According to HSE, a near-interface germanium interstitial in HfO₂/SiO₂/strained Si₀.₇₅Ge₀.₂₅(001) (lattice-matched in plane to Si) (2.3 Å into the amorphous SiO2 from interface 4, the lower (001) face of Si0.75Ge0.25 against SiO2, bonded to 3 O at charge +2, bonded to 1 H + 1 O + 1 Si at charge 0) (remark: one site in one model; one charge is only metastable; the defect moves or rebonds away from this site; this method missed its lab check) has an energy of the +1/0 transition level relative to the valence-band edge of Si₀.₇₅Ge₀.₂₅ of -0.78 eV, a trap level (+1/0) below E_C of Si₀.₇₅Ge₀.₂₅ of 1.69 eV, a thermodynamic charge-state transition energy (+1/0) measured from the valence band top of amorphous HfO₂ of 2.73 eV, a trap depth below the conduction band of amorphous HfO₂, +1/0 transition of 2.82 eV, a thermodynamic charge-state transition energy (+1/0) measured from the valence band top of amorphous SiO₂ of 3.33 eV and a trap depth below the conduction band of amorphous SiO₂, +1/0 transition of 4.14 eV. According to HSE, a silicon vacancy near the interface between SiO₂ and Si₀.₇₅Ge₀.₂₅(110) strained to the Si lattice (2.9 Å into the Si0.75Ge0.25 from interface 1, at a site bonded to 2 Ge + 2 Si) (remark: one site in one model; one charge is only metastable; includes a wider rearrangement of the stack; its rebonding leaves an atom further out short of a bond; not converged with the cell's size; this method missed its lab check) has an energy of the +1/0 transition level relative to the valence-band edge of Si₀.₇₅Ge₀.₂₅ of -0.21 eV, a trap level (+1/0) below E_C of Si₀.₇₅Ge₀.₂₅ of 1.10 eV, a thermodynamic charge-state transition energy (+1/0) measured from the valence band top of amorphous SiO₂ of 3.61 eV and a trap depth below the conduction band of amorphous SiO₂, +1/0 transition of 3.87 eV.